Computed values

delta-WC, (10-10) top surface, current along [0001], single crystal with fully diffuse surfaces; r2SCAN + a Boltzmann size-effect model (remark: not checked against measurements; its bulk resistivity comes from a calculation that missed its lab check); thin-film resistivity at 295 K (5 nm thick) 32.4 μΩ cm; thin-film resistivity at 295 K (10 nm thick) 23.5 μΩ cm; thin-film resistivity at 295 K (20 nm thick) 18.3 μΩ cm
amorphous Al2O3 film surface with an areal OH density of 7.2/nm², MoO2Cl2 adsorbed on a full inhibitor layer of ethanol (bound by EtOH + OH* → C2H5O* + H2O; 5.4 per nm²), less one molecule per cell,, 1.11 nm² cell; r2SCAN+rVV10 (remark: not checked against measurements; one patch of a glass that a learned potential made; the slab has a lower form); molecular adsorption energy (negative if bound) -0.95 eV
gas-phase reaction RhH(PF3)4 → RhH(PF3)3 + PF3; a collision-limit estimate on ωB97M(2)//PBE0-D3(BJ) (remark: not checked against measurements); log10 of an upper bound on the high-pressure rate constant in s⁻¹ (200 °C) 5.2; log10 of an upper bound on the high-pressure rate constant in s⁻¹ (300 °C) 7.9; log10 of an upper bound on the high-pressure rate constant in s⁻¹ (400 °C) 9.8
gaseous SnF2I⁺, cation of: difluoroiodotin; ωB97M-V//ωB97X-D3(BJ); ground-state spin multiplicity 1
a-In-Zn-O (cation ratio In:Zn = 2:1), Zn atom (bonded to 4 O; 3.62 Å from the defect) at interstitial H (charge +1; as a hydroxyl; nearest metals In at 2.4 Å, In at 2.7 Å, In at 2.8 Å, In at 2.9 Å and In at 3.3 Å); DFT-r2SCAN (remark: such values missed their lab check; a learned potential made the glass); quadrupole coupling C_Q of ⁶⁷Zn 20.9 MHz; field-gradient asymmetry η 0.83
unsupported 8-cation-layer (101) slab cleaved from ferroelectric o-HfO2 (Pca21), polar axis c, with 1 × (O replaced by N on the positive face and H⁺ added on the negative face) per 36 Å² cell; HSE06 on r2SCAN+rVV10 geometries (remark: not checked against measurements; sensitive to the arrangement of H; the k-mesh can miss a band edge); electron affinity (from the bulk band edge, polarization's positive face) 1.49 eV; electron affinity (from the bulk band edge, polarization's negative face) 0.66 eV
amorphous InGaZnO4 (cooled at 270 K/ps), 13 O atoms (those within 4 Å of the defect) at an O vacancy holding one H (charge +1; as H on metal; the missing O was bonded to 2 In and 1 Ga; nearest metals Ga at 1.9 Å, In at 2.3 Å, In at 2.6 Å, Zn at 2.8 Å and In at 3.1 Å); DFT-r2SCAN (remark: not checked against measurements; a learned potential made the glass; without the cell's charged background, about 0.2 eV higher per unit of positive charge); mean initial-state O 1s binding-energy shift (relative to the same atoms without the defect) 0.25 eV
uncovered (110) face of tungsten, S atom (bonded to H and C, and to 2 W of the surface) of intact adsorbed EtSH, coverage 0.88 per nm²; PBEsol ΔSCF on r2SCAN+rVV10 geometries (remark: its lab check passed, but had no case like this; at best metastable, as a reacted form is lower); core-level S 2p3/2 binding energy (from the Fermi level, calibrated to one measured line) 164.09 eV
β-Si3N4, interstitial Si (Si_i), net spin 1 μB at charge -1 and 0 μB at charge -2; HISS + one-dimensional multiphonon theory with HSE06 coupling (remark: other routes probably dominate; depends on where the coupling is taken; such values missed their lab check badly, and real capture can be far faster); direct multiphonon capture cross-section at 300 K (electron capture at charge -1) 9.4e-21 cm²
elementary step CH3C(CH)CH* → CH3CCH* + CH* on IrAl(110) with mixed Al/Ir termination; rev-vdW-DF2; C-C distance in the transition state (breaking bond) 2.10 Å; magnitude of the transition state's imaginary frequency (rigid slab) 179 cm-1; net Bader charge on the adsorbate in the transition state -1.14 e; zero-point correction to the forward barrier -0.08 eV
aqueous reaction Si(NH2)3-NHSi(NH2)3 + HF2⁻ (Si–N scission, SiN_x cluster model), 3 further explicit waters, etchant at 1 mol/L, associative path; ωB97M-V/C-PCM//B3LYP-D4 (remark: this method missed its lab check); Gibbs energy of the reactant complex relative to the separated reactants (25 °C) 32.0 kJ/mol; Gibbs energy of the first transition state relative to the separated reactants (Si-F forms, 25 °C) 45.6 kJ/mol; Gibbs energy of the first intermediate relative to the separated reactants (adduct, 25 °C) -7.0 kJ/mol; Gibbs energy of the second intermediate relative to the separated reactants (adduct, 25 °C) 46.2 kJ/mol; Gibbs energy of the third transition state relative to the separated reactants (H transfer, 25 °C) 44.8 kJ/mol; Gibbs energy of the third intermediate relative to the separated reactants (adduct, 25 °C) 16.6 kJ/mol
amorphous SiO2 film surface with an areal OH density of 4.1/nm², reaction OH* + EtOH → OEt* + H2O (EtOH = ethanol), 1.45 nm² cell; ωB97M-V//r2SCAN+rVV10 (remark: not checked against measurements; one patch of a glass that a learned potential made; the slab has a lower form); reaction energy (from the separated reactants to the separated products) -0.19 eV
Si(111), with one H on each top Si atom, etch step (*Si)GeCl3 + H(g) → *Si• + GeHCl3(g) (H• breaking the last Ge-Si back bond, from the Ge side), 1.15 nm² cell; RPBE//r2SCAN+rVV10 (remark: r2SCAN+rVV10 missed its lab check on barriers; its electronic state is in doubt; semilocal DFT tends to lower or remove radicals' barriers; the saddle covers only a later part of the step; the saddle covers only part of the step); reverse barrier (from the adsorbed products) 0.98 eV
Os (space group P6_3/mmc), freestanding NW (wire axis ∥ [2-1-10], D = 0.63 nm), 6 atoms per repeat, 300 K, current along the wire; PBEsol + non-self-consistent spin-orbit coupling on rescaled r2SCAN geometries (remark: not checked against measurements); ballistic conductance (Fermi level shifted by -0.2 eV) 6.14 G₀; ballistic conductance (Fermi level shifted by -0.1 eV) 6.49 G₀; ballistic conductance (Fermi level shifted by +0.1 eV) 5.23 G₀; ballistic conductance (Fermi level shifted by +0.2 eV) 5.02 G₀
initially bare MgO(100), after replacing 2.8 O per nm² by 2 Br each, removal of one surface atom as MgBr2(g), 1.41 nm² cell; rev-vdW-DF2//r2SCAN+rVV10 (remark: not checked against measurements; a rebuilt layer, which a real surface needn't reach; an upper bound); removal energy (at the easiest site found, with any ligands taken from the surface) 2.30 eV
the reaction CH3C(CH2)CH2* + O* → CH3C(CH)CH2* + OH* on Mo(321); rev-vdW-DF2; C-H distance in the transition state (breaking bond) 1.50 Å; H-O distance in the transition state (forming bond) 1.18 Å; magnitude of the transition state's imaginary frequency (rigid slab) 1221 cm-1; net Bader charge on the adsorbate in the transition state -1.89 e; zero-point correction to the forward barrier -0.19 eV